With PBEsol+D3(BJ), we obtain for pyrite-type GeN2 (space group Pa-3) a calculated smallest direct gap of 2.979 eV.

With SCAN0, we obtain for trigonal Hg2Cd4S3Se3 (space group P3m1) (at 3 GPa) a calculated smallest direct gap of 1.830 eV.

With rev-vdW-DF2, we obtain for trigonal ZrSnPtS6 (space group P3m1) a calculated smallest direct gap of 1.144 eV.

Calculations on monoclinic C12H12S4 (space group P2_1/c) (at 4 GPa) with TASK yield a calculated smallest direct gap of 1.486 eV.